Computed values

CdZnSSe in P3m1; r2SCAN; lowest Γ-point phonon frequency excluding acoustic modes (imaginary reported as negative): 25.90 cm-1
MgGeSe2 in P-3m1; PBEsol; lowest Γ-point phonon frequency excluding acoustic modes (imaginary reported as negative): 72.08 cm-1
CaLu3 in P-6m2; HSE06; theoretical energy gap: 0.00 eV
CuAgSe4O10 in P-1; HISS (remark: doubtful: it includes the strain energy of another functional's geometry); energy of mixing ΔE_mix (reference states: AgSe2O5 and CuSe2O5, both in space group C2/c): -28.76 meV atom⁻¹
Pb2AlTaO6 in Fm-3m, lattice parameters set to Ba2AlTaO6 values; Hartree-Fock (remark: doubtful: the step to a band edge, which was taken from another method's bands, may not hold here); theoretical energy gap: 11.58 eV
CaF2-type iron disilicide, (001) biaxial strain, ε = +1.2%; LDA; lowest Γ-point phonon frequency excluding acoustic modes (imaginary reported as negative): 310.2 cm-1
TiTa3V2N6 in R32, on the lattice of TiTa3Nb2N6; HSE03; average DOS within approximately ±0.4 eV of the Fermi level: 0.296 states/eV per atom
ZnSnBr6 in R-3; PBEsol (remark: without LO-TO splitting); highest phonon wavenumber at q = 0 (without LO–TO splitting): 193 cm-1
Cr2Co in Fd-3m, -1.5% biaxial strain in the (111) plane; PET-MAD-S 1.6 (machine-learned potential); strain energy: 6.714 meV atom⁻¹; average in-plane stress (tensile positive): -6.521 GPa
TiGeP2O in Cc; PBEsol (remark: doubtful: this method may have relaxed the cell to another structure than the given one); bulk modulus: 17 GPa
NaZnTeH in R-3m; r²SCAN+D4; reciprocal of the direction-averaged inverse hole effective mass: 0.864 m_0
Y2ZnIn in Fm-3m, (110) biaxial strain, ε = +1.5%; r²SCAN+SOC; average DOS within approximately ±0.2 eV of the Fermi level: 0.651 states/eV per atom; mean magnitude of the group velocity on the Fermi surface: 3.760 10⁵ m/s; strain energy: 4.559 meV atom⁻¹; average in-plane stress (tensile positive): 1.934 GPa